amorphous InGaZnO4, Ga atom (bonded to 4 O; 3.22 Å from the defect) at interstitial H (charge -1; as a hydroxyl; nearest metals Zn at 2.3 Å, Ga at 2.3 Å, In at 2.6 Å, Ga at 2.7 Å and Ga at 3.2 Å) | r2SCAN (remark: such values missed their lab check; a learned potential made the glass; it may ionize in a larger cell; metals trap two of the electrons, and in HSE06 such forms are almost never as stable as charge +1; includes a lasting rearrangement of the glass) | quadrupole coupling C_Q of ⁷¹Ga -16.9 MHz | field-gradient asymmetry η 0.55
α-quartz silicon(IV) oxide [P3_221], phosphorus–boron defect pair (P(Si)–B(Si)), charge +1, C1 symmetry | PBEsol at r2SCAN's lattice | mean distance from P to 4 O neighbours (for the defect's P) 1.544 Å | mean distance from B to 3 O neighbours (for the defect's B) 1.444 Å